Within r²SCAN, a Zn atom (bonded to 4 O; 2.95 Å from the defect) at an O vacancy (charge +2; the missing O was bonded to 2 In and 2 Zn; nearest metals In at 2.2 Å, In at 2.4 Å, Zn at 2.7 Å, Zn at 2.9 Å and Zn at 3.1 Å) in amorphous InGaZnO<sub>4</sub> cooled from the melt at 270 K/ps (remark: not checked against measurements; a learned potential made the glass; without the cell's charged background, about 0.2 eV higher per unit of positive charge; with the core hole its sign may differ) is found to have an initial-state chemical shift of the Zn 1s binding energy from its mean in the defect-free film of 0.64 eV and an initial-state contribution to the Zn 1s binding energy shift, referenced to the same atom with no defect present of 0.54 eV.